Computed values

Formula & Symmetry & System & Functional & Surface formation energy [J/m2] \\
\hline
monoclinic ScBiS$_2$ (010) & C2/c & 9.1 Å thick film & r²SCAN & 0.66 \\